Computed values

We ran rev-vdW-DF2//r2SCAN+rVV10 on the removal of one surface atom as GaF3(g) on surface formed by adsorbing HF on bare GaAs(110) at an areal density of 2.2 nm⁻² (1.35 nm² surface cell) (remark: not checked against measurements; an upper bound) and found that its minimum removal energy over the sites sampled, any ligands coming from the surface is 2.85 eV. When the removal of one surface atom as CuBr2(g) on Cu(111) + 9.1 Br/nm² (adsorbed on the bare surface) (0.66 nm² surface cell) is calculated with RPBE//r2SCAN+rVV10 (remark: not checked against measurements; a rebuilt layer, which a real surface needn't reach; an upper bound), the minimum removal energy over the sites sampled, any ligands coming from the surface is -0.70 eV. When the removal of one surface atom as NH3(g) on reorganized amorphous Si3N4 surface with NH2 and NH terminations after HCl adsorption to a coverage of 5.2 nm⁻² (1.16 nm² surface cell) is calculated with r2SCAN+rVV10 (remark: not checked against measurements; a rebuilt layer, which a real surface needn't reach; an upper bound; one patch of a glass that a learned potential made), the minimum removal energy over the sites sampled, any ligands coming from the surface is 1.39 eV. When the removal of one surface atom as GeHCl2(g) on initially unpassivated, dimerized germanium (100) in the buckled p(2×2) structure, after taking up 6.3 HCl per nm² by adsorption (1.28 nm² surface cell) is calculated with r2SCAN+rVV10 (remark: not checked against measurements; a rebuilt layer, which a real surface needn't reach; an upper bound), the minimum removal energy over the sites sampled, any ligands coming from the surface is 2.57 eV.